DFT results

PBEsol run on fluorine grain-boundary diffusion along the CSL Σ5 (210)[001] symmetric tilt boundary in face-centred cubic aluminum (remark: the same calculation in r2SCAN missed its lab check) finished: segregation energy from its most stable site in bulk Al (negative if bound) = -0.65 eV